r²SCAN on r²SCAN+rVV10 geometries gives a Cl atom (bonded to Si; accepting an H bond from N; one of 2 alike) of intact adsorbed SiH2Cl2 on (101̄0) surface of AlN with one NH₂ group bound to each outermost aluminum atom and one hydrogen atom to each outermost nitrogen atom (surface concentration Γ = 1.08 nm⁻²) (remark: partly dissociated, with a bond stretched by over 18%) a ground-state partial charge on Cl from Bader analysis of -0.77 e, a Bader charge of Cl with the core hole (hole charge included) of 0.00 e, a number of electrons gained by the adsorbate on core-hole formation from Bader analysis, which overestimates the charge transfer of 0.16 and a peak-to-peak variation of the initial-state chlorine 2p3/2 shift among like atoms of 0.12 eV.